First-principles data

formula & space group & case & method & remark & result \\
\hline
strontium gadolinium oxide (Sr$_3$Gd$_4$O$_9$) & R3 & neutral Gd vacancy defect (site 2 of 4), 32 atoms per supercell & PBEsol & - & mean outward shift of the defect site's first shell of neighbours 0.275 Å; largest shift of a host atom 1.111 Å \\
Sn2PtS2Se4 & P3m1 & neutral Se vacancy (site 3 of 4), 63-atom cell & HSE06 & - & calculated widest gap near the Fermi level 0.490 eV; calculated gap between filled and empty levels 0.490 eV \\
Pd$_3$AuZn$_4$ intermetallic & P4/mmm & (110) surface plane, 10.2-Å-thick slab & PET-OMat-S (machine-learned potential) & - & surface energy 1.07 J/m2 \\
BrCl$_5$Cs$_2$Ge & I4mm & (100) surface plane, 7.3-Å-thick slab & PBEsol & - & calculated smallest direct gap 2.113 eV \\
Sr2CaBN3 & P4/mmm & (110) surface, 10.4 Å film & r2SCAN+SOC & - & ionization energy 2.69 eV \\
Al$_2$As$_3$Ga$_4$P$_3$ & Pm & Pb dopant on an Al site (next to 2 As and 2 P), site fraction 1/4 & PET-OMat-S+D3(BJ) (machine-learned potential) & - & substitution energy 2.04 eV \\
barium tungsten oxide (Ba$_3$W$_2$O$_9$) & R-3c & Gd dopant on a Ba site, site fraction 1/6 & PBEsol & - & lattice constant a 10.02 Å; lattice constant c 13.71 Å; mean distance from the doped site to its 12 nearest neighbours 2.815 Å; change in volume per atom -2.126 % \\
lanthanum tin antimonide (La$_6$SnSb) & P4/mmm & neutral Sb vacancy defect, 32-atom host supercell, chemical potentials taken from the elemental phases & r²SCAN & - & defect formation energy 4.36 eV \\
PtS$_2$Se$_2$Sn & - & neutral Sn vacancy defect in a sheet, 36 atoms per supercell & PBEsol & doubtful & electron affinity 4.71 eV \\
lanthanum gold oxide (LaAuO) & P4/nmm & (101) surface plane, 7.0-Å-thick slab & MS-PBEl & - & ionization energy 3.83 eV \\
C$_2$La$_2$O & C2/c & - & HSE12s & - & calculated band gap 0.00 eV \\
InGa4Al & C2/m & (110) surface, 11.8 Å film & BEEF-vdW & doubtful: it includes the strain energy of another functional's geometry & surface energy 0.41 J/m2 \\
As$_4$GaIn$_7$P$_4$ & R3m & neutral P vacancy defect (site 1 of 4), 48 atoms per supercell & r²SCAN & doubtful & calculated widest gap near the Fermi level 0.221 eV \\
rubidium strontium cadmium arsenide (Rb$_2$SrCdAs$_2$) & P-4m2 & neutral Rb vacancy defect, 24 atoms per supercell & DD-r2SCANH & doubtful: the k-mesh, or the interpolation on it, may be too coarse & calculated widest gap near the Fermi level 0.855 eV; calculated gap between filled and empty levels 0.256 eV \\
S$_2$Sb$_4$SeTe$_3$ & Cm & free-standing 2D crystal, 1L & rVV10 & - & calculated band gap 0.82 eV \\
tantalum ruthenium rhodium germanide (TaRuRhGe) & I-4m2 & (100) surface plane, 6.0-Å-thick slab & PBEsol & - & density of states within about 0.2 eV of the Fermi level 0.829 states/eV per atom \\